First-principles data

Hf-Zr compound HfZr₅ (space group P-62m, no. 189) by r2SCAN -> states at Fermi level with spin-orbit coupling 0.76 per eV per atom, cohesive energy with spin-orbit coupling 5.65 eV/atom
Cs₂SnSe₂S (space group C2/m, no. 12) by HSE06 -> calculated least direct gap 3.00 eV, calculated band gap with spin-orbit coupling 2.99 eV, calculated least direct gap with spin-orbit coupling 2.99 eV
Sr-Ag-Au compound Sr₃Ag₂Au₉ (space group Immm, no. 71) by r2SCAN -> formation energy -0.54 eV/atom
C15 Laves phase GdRu₂ (space group Fd-3m, no. 227) by r2SCAN -> interband ε2 (0.5 eV) 41, interband ε2 (0.75 eV) 39, interband ε2 (1 eV) 51, interband ε2 (1.25 eV) 53, interband ε2 (1.5 eV) 49, interband ε2 (2 eV) 36
Ti₈Zn₂C₃N₃ (space group P-3m1, no. 164) by r2SCAN -> absorption of a small sphere in water (400 to 700 nm) 17 μm²/μm³, absorption of a small sphere in water (700 to 1350 nm) 5.6 μm²/μm³
CsKSiTeSe2 (space group P-1) by r2SCAN+rVV10 -> formation energy -1.03 eV/atom
Ca3Ag2InAl6 (space group R-3m) by r2SCAN -> states at the Fermi level 0.38 per eV per atom
NaCmMo₂O₈ (space group I-4, no. 82) by HSE06 -> calculated band gap 4.66 eV